Relaxed structures from a DFT study of Si on Ga's site at the Ga core of the perfect 60° dislocation in GaAs (F-43m)

They can include metastable forms and reference structures, such as a clean host or a free molecule. Learned potentials proposed many of the starting structures, and made any amorphous part.

The defect in the dipole's cell (As288Ga287Si, charge +1), relaxed in r2SCAN:
576
Lattice="18.9511 -19.7375 -0.8986 22.6495 19.7375 0.508 0 0 16.0337" pbc="T T T"
As 24.826 -0.431 -0.227
As 23.02 -3.702 0.015
Ga 18.338 -2.889 -0.006
Ga 25.328 -2.864 0.017
As 16.099 -3.75 0.086
As 20.645 -16.862 0.212
Ga 23.02 -16.019 0.2
As 23.183 -13.539 0.228
Ga 25.553 -12.763 0.247
As 25.59 -10.271 0.222
Ga 20.903 -9.432 0.227
As 20.88 -6.982 0.175
As 27.961 -6.917 0.208
Ga 16.258 -6.186 0.234
Ga 23.188 -6.16 0.15
As 30.34 -3.433 0.189
Ga 16.123 -16.04 0.271
As 16.274 -13.584 0.33
Ga 18.574 -12.748 0.275
As 18.619 -10.29 0.277
Ga 27.948 -9.435 0.264
Ga 30.307 -5.988 0.273
Ga 14.079 -9.477 0.384
As 14.009 -7.057 0.391
Ga 11.642 -3.016 0.42
As 11.137 -0.641 0.387
As 11.795 -10.287 0.509
Ga 32.882 -2.737 0.495
Ga 9.472 -6.367 0.623
As 7.161 -7.048 0.727
As 9.469 -3.985 0.747
As 40.426 -0.439 0.665
As 33.504 -0.316 0.738
Ga 35.915 0.444 0.695
As 36.462 2.868 0.839
Ga 5.167 -2.857 0.879
Ga 1.197 0.436 1.049
Ga 32.142 3.972 1.009
Ga 34.448 7.045 0.961
As 5.707 -0.439 1.076
Ga 8.132 0.33 1.07
As 8.821 2.744 1.14
As 29.906 3.114 1.143
As 32.136 6.361 1.061
Ga 27.565 7.076 1.242
Ga 29.816 10.282 1.166
Ga 11.357 3.45 1.264
As 11.315 6.002 1.25
Ga 13.653 6.922 1.326
As 13.657 9.444 1.276
As 27.525 9.496 1.259
Ga 16.003 10.27 1.349
Ga 25.331 13.586 1.342
Ga 25.448 3.744 1.413
As 18.406 6.15 1.408
As 25.316 6.188 1.354
Ga 20.713 6.98 1.404
As 20.67 9.441 1.377
Ga 22.975 10.279 1.353
As 23.028 12.735 1.382
As 16.065 12.758 1.355
Ga 18.426 13.554 1.398
As 25.502 16.039 1.422
As 14.445 -0.542 1.542
As 16.254 2.831 1.46
As 23.213 2.861 1.505
Ga 18.556 3.685 1.491
As 18.621 16.019 1.459
Ga 20.996 16.86 1.467
Ga 16.676 0.382 1.664
Ga 23.623 0.424 1.734
As 21.366 -0.438 1.751
As 28.277 -0.355 1.774
As 19.522 -3.712 2.026
Ga 21.797 -2.875 1.989
As 26.609 -3.652 2.064
Ga 14.93 -2.925 2.073
Ga 28.955 -2.766 2.122
Ga 30.272 0.908 2.065
Ga 19.535 -16.028 2.224
Ga 22.034 -12.732 2.241
As 22.093 -10.265 2.218
Ga 24.422 -9.445 2.224
As 17.419 -7.01 2.23
As 24.393 -6.971 2.165
Ga 19.693 -6.162 2.169
Ga 26.722 -6.129 2.188
As 17.201 -16.886 2.261
As 19.71 -13.567 2.266
Ga 15.18 -12.73 2.349
As 29.11 -10.316 2.29
Ga 17.476 -9.453 2.285
As 31.477 -6.886 2.308
As 15.199 -10.295 2.377
Ga 12.867 -6.262 2.415
As 12.749 -3.85 2.401
Ga 10.644 -9.519 2.538
Ga 33.856 -6.123 2.454
As 34.016 -3.638 2.506
As 10.613 -7.121 2.599
Ga 36.453 -2.865 2.57
As 36.97 -0.433 2.688
Ga 39.352 0.416 2.678
Ga 6.073 -6.206 2.756
Ga 8.459 -3.093 2.794
Ga 32.573 0.731 2.786
As 6.157 -3.774 2.858
Ga 35.464 3.789 2.864
As 35.54 6.211 2.945
As 2.269 -0.416 3.047
As 33.174 3.087 2.982
As 9.047 -0.726 3.097
Ga 4.645 0.442 3.075
As 5.2 2.874 3.104
Ga 7.65 3.623 3.136
Ga 31 7.118 3.089
As 30.97 9.519 3.146
Ga 28.764 3.907 3.165
As 7.755 6.117 3.16
As 28.721 6.313 3.228
Ga 10.137 6.892 3.231
As 12.666 2.706 3.307
As 24.115 9.456 3.349
Ga 12.484 10.32 3.256
Ga 26.397 10.306 3.28
As 26.426 12.741 3.329
Ga 13.143 0.235 3.423
As 26.601 2.916 3.423
Ga 14.988 3.634 3.421
As 14.878 6.12 3.354
As 21.885 6.16 3.413
Ga 17.207 6.964 3.398
Ga 24.164 7.007 3.363
As 17.179 9.442 3.363
Ga 19.509 10.261 3.382
As 19.572 12.727 3.399
Ga 21.901 13.561 3.395
Ga 24.431 16.887 3.441
As 19.767 2.859 3.521
Ga 22.041 3.705 3.493
As 22.096 16.02 3.461
As 17.9 -0.443 3.719
Ga 20.16 0.414 3.713
Ga 27.047 0.501 3.726
As 24.827 -0.43 3.781
As 23.02 -3.702 4.021
Ga 18.333 -2.874 4.006
Ga 25.326 -2.863 4.023
As 16.099 -3.75 4.095
As 20.645 -16.861 4.219
Ga 23.022 -16.023 4.216
As 23.187 -13.552 4.245
As 25.603 -10.271 4.239
Ga 20.923 -9.446 4.231
As 20.877 -6.987 4.172
As 27.96 -6.917 4.215
Ga 16.261 -6.188 4.232
Ga 23.183 -6.162 4.15
As 30.34 -3.433 4.198
Ga 16.123 -16.04 4.278
As 16.275 -13.584 4.336
Ga 25.552 -12.763 4.26
Ga 18.576 -12.743 4.275
As 18.624 -10.287 4.275
Ga 27.952 -9.436 4.279
Ga 30.304 -5.988 4.281
Ga 14.066 -9.477 4.396
As 14.01 -7.056 4.4
Ga 11.643 -3.016 4.427
As 11.137 -0.641 4.395
As 11.786 -10.288 4.521
Ga 32.881 -2.738 4.503
Ga 9.473 -6.368 4.631
As 7.162 -7.049 4.735
As 40.426 -0.439 4.673
As 33.503 -0.317 4.747
Ga 35.914 0.443 4.703
As 9.47 -3.986 4.755
As 36.462 2.867 4.847
Ga 5.167 -2.852 4.886
Ga 32.14 3.971 5.018
Ga 34.445 7.044 4.971
As 5.705 -0.432 5.083
Ga 8.131 0.334 5.077
Ga 1.196 0.438 5.057
As 8.818 2.748 5.147
As 32.133 6.359 5.07
As 29.905 3.112 5.152
Ga 29.82 10.282 5.175
Ga 11.355 3.452 5.272
As 11.311 6.004 5.258
Ga 13.649 6.922 5.334
Ga 27.566 7.076 5.251
As 13.651 9.444 5.283
As 27.528 9.496 5.268
Ga 25.448 3.744 5.422
As 18.406 6.151 5.416
As 25.317 6.188 5.363
Ga 20.713 6.981 5.413
As 20.67 9.442 5.386
Ga 15.999 10.27 5.357
Ga 22.975 10.279 5.361
As 23.028 12.736 5.39
As 16.063 12.758 5.363
Ga 18.425 13.554 5.406
Ga 25.331 13.588 5.35
As 25.502 16.041 5.43
As 16.253 2.834 5.47
As 23.213 2.861 5.513
Ga 18.555 3.686 5.5
As 18.621 16.018 5.468
Ga 20.995 16.86 5.475
As 14.444 -0.541 5.551
Ga 16.674 0.386 5.676
Ga 23.623 0.424 5.741
As 21.366 -0.438 5.759
As 28.277 -0.356 5.783
As 19.522 -3.711 6.032
Ga 21.797 -2.875 5.993
As 26.609 -3.652 6.071
Ga 14.929 -2.924 6.079
Ga 28.955 -2.767 6.13
Ga 30.272 0.907 6.076
Ga 19.535 -16.029 6.23
Ga 22.034 -12.732 6.25
As 22.092 -10.265 6.249
Ga 24.422 -9.446 6.233
As 17.419 -7.01 6.234
As 24.393 -6.972 6.167
Ga 19.692 -6.162 6.159
Ga 26.722 -6.13 6.194
As 17.201 -16.886 6.268
As 19.709 -13.567 6.269
As 29.109 -10.316 6.305
Ga 17.476 -9.454 6.274
As 31.477 -6.886 6.315
Ga 15.18 -12.73 6.353
As 15.199 -10.295 6.384
Ga 12.867 -6.262 6.422
As 12.749 -3.85 6.41
Ga 33.856 -6.123 6.463
As 34.016 -3.638 6.514
Ga 10.646 -9.519 6.553
As 10.613 -7.121 6.609
Ga 36.453 -2.865 6.579
As 36.97 -0.433 6.696
Ga 39.352 0.416 6.686
Ga 6.073 -6.206 6.763
Ga 8.459 -3.093 6.801
Ga 32.573 0.731 6.795
As 6.157 -3.773 6.863
Ga 35.464 3.789 6.871
As 33.173 3.087 6.99
As 35.541 6.211 6.953
As 9.048 -0.725 7.103
As 2.27 -0.416 7.055
Ga 4.645 0.442 7.087
As 5.2 2.874 7.12
Ga 7.65 3.623 7.147
Ga 31 7.117 7.099
Ga 28.763 3.906 7.174
As 7.755 6.117 7.172
As 28.721 6.312 7.237
Ga 10.137 6.891 7.243
As 30.971 9.518 7.158
As 12.666 2.707 7.314
Ga 12.484 10.32 7.268
Ga 26.396 10.305 7.288
As 26.426 12.741 7.337
Ga 13.142 0.236 7.431
As 26.6 2.914 7.432
Ga 14.987 3.635 7.43
As 14.877 6.122 7.362
As 21.884 6.158 7.422
Ga 17.206 6.965 7.406
Ga 24.163 7.006 7.371
As 17.178 9.442 7.37
As 24.115 9.455 7.357
Ga 19.509 10.261 7.389
As 19.572 12.727 7.407
Ga 21.901 13.561 7.404
Ga 24.431 16.887 7.449
As 19.766 2.856 7.529
Ga 22.041 3.703 7.502
As 22.096 16.02 7.47
As 17.901 -0.45 7.729
Ga 20.159 0.411 7.721
Ga 27.047 0.5 7.734
As 24.826 -0.432 7.789
As 23.02 -3.703 8.027
Ga 18.336 -2.885 8.016
Ga 25.328 -2.865 8.03
As 16.098 -3.749 8.103
As 20.645 -16.862 8.226
Ga 23.02 -16.019 8.231
Ga 20.902 -9.433 8.235
As 20.879 -6.983 8.171
As 27.962 -6.918 8.221
Ga 16.259 -6.185 8.231
Ga 23.188 -6.161 8.15
As 30.34 -3.433 8.206
Ga 16.123 -16.041 8.284
As 16.274 -13.584 8.342
As 23.183 -13.54 8.262
Ga 25.553 -12.764 8.273
Ga 18.574 -12.749 8.274
As 18.618 -10.29 8.272
As 25.589 -10.272 8.256
Ga 27.948 -9.435 8.293
Ga 30.306 -5.989 8.289
Ga 14.081 -9.477 8.409
As 14.01 -7.056 8.409
Ga 11.642 -3.016 8.435
As 11.136 -0.641 8.403
As 11.797 -10.287 8.535
Ga 32.881 -2.738 8.512
Ga 9.472 -6.367 8.64
As 7.161 -7.048 8.743
As 40.426 -0.439 8.682
Ga 35.915 0.444 8.711
As 9.469 -3.985 8.763
As 33.504 -0.317 8.755
Ga 5.167 -2.857 8.893
As 36.462 2.868 8.855
Ga 32.141 3.972 9.027
Ga 34.448 7.045 8.98
As 5.707 -0.439 9.09
Ga 8.132 0.33 9.085
Ga 1.197 0.436 9.065
As 32.136 6.36 9.08
As 8.821 2.744 9.154
As 29.905 3.112 9.161
Ga 29.816 10.282 9.183
Ga 11.356 3.45 9.28
As 11.315 6.002 9.265
Ga 13.652 6.922 9.343
Ga 27.564 7.074 9.259
As 13.657 9.444 9.291
As 27.525 9.494 9.276
Ga 25.446 3.74 9.431
As 18.406 6.15 9.424
As 25.316 6.185 9.371
Ga 20.712 6.98 9.421
As 20.67 9.441 9.394
Ga 16.003 10.27 9.365
Ga 22.975 10.278 9.369
As 23.027 12.735 9.398
As 16.064 12.758 9.371
Ga 18.425 13.554 9.415
Ga 25.331 13.586 9.358
As 25.502 16.039 9.437
As 16.253 2.833 9.478
As 23.211 2.856 9.522
Ga 18.555 3.685 9.508
As 18.621 16.019 9.476
Ga 20.996 16.86 9.484
As 14.444 -0.542 9.559
Ga 16.674 0.385 9.683
Ga 23.62 0.418 9.75
As 21.363 -0.445 9.767
As 28.277 -0.357 9.791
As 19.527 -3.73 10.049
Ga 21.796 -2.883 10
As 26.608 -3.653 10.08
Ga 14.927 -2.925 10.088
Ga 28.956 -2.767 10.139
Ga 30.272 0.907 10.084
Ga 19.535 -16.04 10.239
As 17.41 -7.004 10.243
As 24.399 -6.967 10.171
Ga 19.686 -6.187 10.154
Ga 26.733 -6.129 10.202
As 17.199 -16.885 10.276
As 19.705 -13.574 10.272
Ga 22.026 -12.755 10.28
As 22.065 -10.25 10.293
As 29.12 -10.318 10.309
Ga 17.495 -9.439 10.268
Ga 24.439 -9.431 10.264
As 31.479 -6.886 10.324
Ga 15.186 -12.729 10.361
As 15.22 -10.294 10.404
Ga 12.865 -6.26 10.429
As 12.747 -3.849 10.419
Ga 33.858 -6.122 10.471
As 34.017 -3.637 10.523
Ga 10.642 -9.519 10.558
As 10.612 -7.121 10.617
Ga 36.453 -2.864 10.587
As 36.971 -0.432 10.704
Ga 39.352 0.415 10.695
Ga 6.072 -6.207 10.772
Ga 8.458 -3.094 10.81
Ga 32.574 0.732 10.803
As 6.156 -3.775 10.872
Ga 35.467 3.79 10.88
As 33.176 3.088 10.999
As 35.546 6.214 10.963
As 9.047 -0.726 11.112
As 2.27 -0.418 11.063
Ga 4.647 0.432 11.092
As 5.206 2.862 11.123
Ga 30.998 7.116 11.107
Ga 7.655 3.617 11.155
Ga 28.76 3.902 11.183
As 7.763 6.111 11.177
As 28.72 6.309 11.245
As 30.968 9.518 11.164
As 12.667 2.705 11.322
Ga 10.144 6.889 11.25
Ga 12.492 10.321 11.274
Ga 26.395 10.305 11.296
As 26.425 12.74 11.346
Ga 13.142 0.234 11.44
As 26.597 2.908 11.441
Ga 14.988 3.634 11.439
As 14.879 6.121 11.37
As 21.884 6.157 11.43
Ga 17.207 6.964 11.415
Ga 24.162 7.005 11.379
As 17.18 9.442 11.379
As 24.114 9.454 11.365
Ga 19.51 10.261 11.398
As 19.572 12.726 11.416
Ga 21.901 13.561 11.412
As 19.766 2.855 11.538
Ga 22.04 3.701 11.51
As 22.096 16.019 11.478
Ga 24.431 16.885 11.457
As 17.901 -0.45 11.735
Ga 20.159 0.409 11.73
Ga 27.042 0.491 11.743
As 24.82 -0.444 11.798
As 23.006 -3.725 12.038
Ga 18.334 -2.883 12.022
Ga 25.32 -2.881 12.041
As 16.097 -3.749 12.111
As 20.646 -16.866 12.236
Ga 23.026 -16.042 12.233
Si 20.926 -9.451 12.248
As 20.882 -7.05 12.194
As 27.966 -6.917 12.232
Ga 16.255 -6.185 12.25
Ga 23.21 -6.187 12.168
As 30.341 -3.432 12.215
Ga 16.133 -16.031 12.294
As 23.199 -13.569 12.262
Ga 18.605 -12.758 12.29
Ga 25.565 -12.773 12.277
As 18.678 -10.261 12.287
As 25.62 -10.278 12.256
Ga 27.97 -9.434 12.296
Ga 30.31 -5.987 12.298
As 16.29 -13.565 12.352
Ga 14.071 -9.474 12.413
As 14.007 -7.055 12.417
Ga 11.64 -3.016 12.444
As 11.136 -0.641 12.411
As 11.791 -10.287 12.538
Ga 32.884 -2.736 12.52
Ga 9.472 -6.367 12.648
As 40.426 -0.44 12.69
Ga 35.919 0.448 12.72
As 7.16 -7.049 12.752
As 9.468 -3.985 12.772
As 33.507 -0.314 12.764
Ga 5.168 -2.858 12.903
As 36.469 2.875 12.864
Ga 32.141 3.972 13.034
Ga 34.447 7.045 12.987
As 5.707 -0.44 13.1
Ga 8.133 0.329 13.094
Ga 1.197 0.432 13.074
As 32.135 6.361 13.087
As 8.823 2.743 13.164
As 29.905 3.112 13.169
Ga 29.816 10.281 13.191
Ga 11.359 3.449 13.289
As 11.317 6.001 13.275
Ga 27.564 7.074 13.267
As 13.658 9.444 13.3
As 27.524 9.494 13.284
Ga 25.446 3.74 13.439
As 18.406 6.15 13.433
As 25.315 6.185 13.379
Ga 13.654 6.922 13.351
Ga 20.712 6.98 13.429
As 20.67 9.441 13.402
Ga 16.004 10.27 13.374
Ga 22.975 10.278 13.377
As 23.027 12.735 13.407
As 16.065 12.758 13.38
Ga 18.426 13.554 13.423
Ga 25.331 13.586 13.367
As 25.502 16.039 13.446
As 16.254 2.831 13.486
As 23.211 2.856 13.53
Ga 18.555 3.684 13.516
As 18.621 16.019 13.485
Ga 20.996 16.859 13.492
As 14.444 -0.543 13.568
Ga 16.675 0.383 13.691
As 21.364 -0.446 13.776
As 28.277 -0.356 13.8
Ga 23.621 0.418 13.759
As 19.529 -3.733 14.04
Ga 21.798 -2.883 14.015
As 26.608 -3.653 14.09
Ga 14.927 -2.925 14.099
Ga 28.956 -2.766 14.147
Ga 30.272 0.907 14.091
Ga 19.534 -16.039 14.249
Ga 22.026 -12.755 14.245
As 22.064 -10.249 14.207
Ga 24.437 -9.431 14.228
As 24.399 -6.966 14.195
Ga 19.687 -6.187 14.208
Ga 26.733 -6.128 14.213
As 17.199 -16.885 14.286
As 19.705 -13.574 14.296
As 29.12 -10.318 14.32
Ga 17.496 -9.439 14.323
As 17.41 -7.005 14.256
As 31.479 -6.886 14.333
Ga 15.186 -12.729 14.373
As 15.218 -10.294 14.391
Ga 12.865 -6.26 14.44
As 12.747 -3.849 14.427
Ga 33.858 -6.122 14.48
As 34.017 -3.637 14.531
Ga 10.642 -9.518 14.566
As 10.611 -7.121 14.625
Ga 36.453 -2.864 14.595
As 36.97 -0.432 14.713
Ga 39.352 0.416 14.703
Ga 6.072 -6.207 14.781
Ga 8.458 -3.093 14.819
Ga 32.574 0.733 14.811
As 6.156 -3.775 14.882
Ga 35.467 3.791 14.888
As 33.176 3.088 15.006
As 35.546 6.214 14.969
As 9.047 -0.726 15.122
As 2.27 -0.418 15.073
Ga 4.647 0.432 15.103
As 5.206 2.862 15.135
Ga 30.999 7.118 15.115
Ga 7.655 3.616 15.163
Ga 28.763 3.906 15.191
As 7.763 6.111 15.189
As 30.968 9.519 15.172
As 12.667 2.705 15.332
As 28.721 6.313 15.253
Ga 10.144 6.889 15.258
Ga 12.492 10.32 15.284
Ga 26.395 10.305 15.305
Ga 13.143 0.234 15.449
As 26.6 2.914 15.449
Ga 14.989 3.634 15.447
As 14.879 6.12 15.379
As 21.884 6.157 15.438
Ga 17.208 6.964 15.423
Ga 24.163 7.005 15.387
As 17.18 9.442 15.388
As 24.114 9.454 15.374
Ga 19.51 10.261 15.407
As 19.572 12.727 15.424
As 26.425 12.741 15.354
Ga 21.901 13.561 15.421
As 19.767 2.855 15.546
Ga 22.041 3.702 15.518
As 22.096 16.019 15.486
Ga 24.431 16.885 15.466
As 17.903 -0.454 15.741
Ga 20.16 0.409 15.738
Ga 27.047 0.5 15.752
